First-principles data

compound; space group; functional; result
KCuSbI6; C2; r2SCAN+U+rVV10; "absolute value of eQV_zz/h at the copper nucleus 11.4 MHz; highest zero-field quadrupole resonance frequency of the Cu nuclei 6.48 MHz; antimony electric field gradient (Vzz) 2.78 ×10²¹ V/m²; EFG asymmetry (Sb) 0.23; absolute value of eQV_zz/h at the antimony nucleus 36.4 MHz; highest zero-field quadrupole resonance frequency of the Sb nuclei 10.8 MHz"
CeAmSe3; Cmcm; HSE06; calculated band gap Eg 0.7 eV